[r²SCAN] (010) Ag2Mg5Ca surface (Immm), thickness t = 4.3 Å: mean nearest-neighbour distance = 2.808 Å, distance between the top and bottom atomic planes of the slab = 3.182 Å, shortest interatomic distance d_min = 2.720 Å
[r²SCAN] (10-10) Sn2GaY6 surface (P-62m), thickness t = 14.2 Å: mean nearest-neighbour distance = 3.059 Å, distance between the top and bottom atomic planes of the slab = 12.43 Å, shortest interatomic distance d_min = 2.976 Å
[PBEsol] (11-20) CoIr3 surface (P-6m2), thickness t = 8.1 Å: mean nearest-neighbour distance = 2.504 Å, distance between the top and bottom atomic planes of the slab = 6.497 Å, shortest interatomic distance d_min = 2.438 Å
[r²SCAN] MgHfPtZn (F-43m), (110) surface, 9.1 Å film: mean nearest-neighbour distance = 2.705 Å, distance between the top and bottom atomic planes of the slab = 7.141 Å, shortest interatomic distance d_min = 2.611 Å
[r²SCAN] (101) MoHfSi4 surface (P4/mmm), thickness t = 12.0 Å: mean nearest-neighbour distance = 2.577 Å, distance between the top and bottom atomic planes of the slab = 10.83 Å, shortest interatomic distance d_min = 2.481 Å
[r²SCAN] (010) VCsSSe2 surface (P-1), thickness t = 13.1 Å: mean nearest-neighbour distance = 2.536 Å, distance between the top and bottom atomic planes of the slab = 12.17 Å, shortest interatomic distance d_min = 2.197 Å
[r²SCAN] (110) Sn2InZr surface (P4/mmm), thickness t = 8.2 Å: mean nearest-neighbour distance = 2.975 Å, distance between the top and bottom atomic planes of the slab = 5.896 Å, shortest interatomic distance d_min = 2.840 Å
[r²SCAN] Hg2STe (I-42d), (110) surface, 8.8 Å film: mean nearest-neighbour distance = 2.568 Å, distance between the top and bottom atomic planes of the slab = 7.360 Å, shortest interatomic distance d_min = 2.488 Å
[HSE06] AgAlSe2 (P42/m), (101) surface, 8.6 Å film: mean nearest-neighbour distance = 2.382 Å, distance between the top and bottom atomic planes of the slab = 7.629 Å, shortest interatomic distance d_min = 2.278 Å
[r²SCAN] (110) WVGe4 surface (C2/m), thickness t = 6.1 Å: mean nearest-neighbour distance = 2.566 Å, distance between the top and bottom atomic planes of the slab = 5.142 Å, shortest interatomic distance d_min = 2.523 Å
[PBEsol] WTa2B2, (100)-oriented slab, thickness t ≈ 12 Å (ordered-cell indices), Mo substitution at the outermost Ta sites: mean nearest-neighbour distance = 2.169 Å, thickness excluding van der Waals radii = 10.73 Å, first-neighbor distance from a substitutional site to the film's host atoms = 2.278 Å
[r²SCAN] Y2GeAs (Cmcm), (001) surface, 4.0 Å film: mean nearest-neighbour distance = 2.741 Å, distance between the top and bottom atomic planes of the slab = 2.310 Å, shortest interatomic distance d_min = 2.615 Å
[PBEsol] (001) Ag2RhF8 surface (C2/m), thickness t = 8.7 Å: mean nearest-neighbour distance = 1.955 Å, distance between the top and bottom atomic planes of the slab = 7.412 Å, shortest interatomic distance d_min = 1.880 Å
[r²SCAN] (100) ZrHf4C2N3 surface (C2/m), thickness t = 18.6 Å: mean nearest-neighbour distance = 2.200 Å, distance between the top and bottom atomic planes of the slab = 17.43 Å, shortest interatomic distance d_min = 2.017 Å
[r²SCAN] (110) Al3CuRu surface (I4mm), thickness t = 6.6 Å: mean nearest-neighbour distance = 2.541 Å, distance between the top and bottom atomic planes of the slab = 4.612 Å, shortest interatomic distance d_min = 2.463 Å
[r²SCAN] (100) RhNb2 surface (I4/mcm), thickness t = 12.4 Å: mean nearest-neighbour distance = 2.624 Å, distance between the top and bottom atomic planes of the slab = 10.63 Å, shortest interatomic distance d_min = 2.553 Å